Simulation summary

According to PBEsol, FrSm₆₃ (space group No. 225) has a shear modulus of 23 GPa and a Young's modulus of 57 GPa. At the r2SCAN level, CsAl₂Ti₂F₁₅ (space group No. 5) shows a shear modulus of 20 GPa and a Young's modulus of 47 GPa. According to r²SCAN+U, Na2Ni2Mo3O12 (space group C2/c) has a shear modulus of 26 GPa and a Young's modulus of 66 GPa. According to r²SCAN+rVV10, TlGaCl₆ (space group No. 2) has a shear modulus of 11 GPa and a Young's modulus of 28 GPa. According to LDA, Ir₃Sn₇ (space group No. 229) has a shear modulus of 74 GPa and a Young's modulus of 189 GPa. At the r2SCAN level, Sm₅Pt₂In (space group No. 140) shows a shear modulus of 17 GPa and a Young's modulus of 47 GPa. According to r2SCAN, WMn₃B₄ (space group No. 6) has a shear modulus of 188 GPa and a Young's modulus of 452 GPa. According to r2SCAN, Lu₂Os (space group No. 139) has a shear modulus of 41 GPa and a Young's modulus of 105 GPa. According to r²SCAN+rVV10, ordered ZnTe₀.₅S₀.₅ (space group No. 122) has a shear modulus of 30 GPa and a Young's modulus of 78 GPa. At the r2SCAN level, SrTiN₂ (space group No. 129) shows a shear modulus of 56 GPa and a Young's modulus of 148 GPa. According to r2SCAN, YZrOs₄ (space group No. 186) has a shear modulus of 74 GPa and a Young's modulus of 202 GPa. At the r²SCAN+rVV10 level, VSbO₅ (space group No. 13) shows a shear modulus of 84 GPa and a Young's modulus of 214 GPa. According to r²SCAN+rVV10, Cs₃SiF₇ (space group No. 127) has a shear modulus of 13 GPa and a Young's modulus of 35 GPa. At the r2SCAN level, SmNi3Ge3 (space group I4/mmm) shows a shear modulus of 54 GPa and a Young's modulus of 143 GPa. At the r2SCAN level, CsSc₄FePtTe₂ (space group No. 123) shows a shear modulus of 23 GPa and a Young's modulus of 56 GPa. According to r2SCAN, Ho2Ni2Al (space group Immm) has a shear modulus of 40 GPa and a Young's modulus of 106 GPa.